Q: What does DFT (PBEsol) give for BaSrMgIn [F-43m]?
A: The atomic volume is 35.2 A^3/atom.